{"formula": "HCOO adsorbed on (10-15)-oriented ruthenium after prior adsorption of 1.8 C₅H₅ groups per nm²", "case": "slab area 1.69 × 10⁻¹⁴ cm² per cell", "xc": "r2SCAN+rVV10//rev-vdW-DF2", "remark": "the same calculation in rev-vdW-DF2 missed its lab check on clean surfaces; the clean surface's cell may differ in width", "ΔE_ads relative to the clean surface (positive = weaker adsorption) [eV]": -0.16}